cubic SnS₂ (tin disulfide) (Fd3̄m, cubic) | PBE+D3 (remark: doubtful: it includes the strain energy of another functional's geometry) | formation enthalpy -0.5 eV per atom [observed: SnS2 (hexagonal, P-3m1): formation enthalpy = -153.6 kJ/mol (298.15 K)]
trigonal Cd₂ZnTe₃ (P3m1, trigonal) | rev-vdW-DF2 (remark: doubtful: it includes the strain energy of another functional's geometry) | formation enthalpy -0.4 eV per atom
monoclinic TiSnS₄ (P2/m, monoclinic) | PBE+D3(BJ) | formation enthalpy -0.9 eV per atom
fluorite-type nickel disilicide | DFT (PBE) | formation enthalpy -0.3 eV per atom [observed: formation enthalpy = -86.5 kJ/mol (298 K)]
triclinic GaBAl₆P₈ (P1, triclinic) | DFT (r2SCAN) | formation enthalpy -0.6 eV per atom
orthorhombic MgHfB₄ (Pmmm, orthorhombic) | rSCAN (remark: doubtful: it includes the strain energy of another functional's geometry) | formation enthalpy -0.6 eV per atom
hexagonal cesium magnesium chloride (P6₃/mmc, hexagonal) | PET-MAD-S 1.6 (machine-learned potential) | formation enthalpy -2.3 eV per atom
cubic Y₄Pt₄Sn₃Ge (P4̄3m, cubic) | DFT (r2SCAN) | formation enthalpy -1.1 eV per atom